DFT results

crystal & method & shortest bond from adsorbate C to surface Ir [Å] & C-C bond length within the adsorbate [Å] & longest C-H bond length within the adsorbate [Å] & C-O bond length within the adsorbate [Å] & O-H bond length within the adsorbate [Å] \\
\hline
CCH2OH adsorbed on Ir(111) & rev-vdW-DF2 & 2.02 & 1.51 & 1.11 & 1.42 & 0.98 \\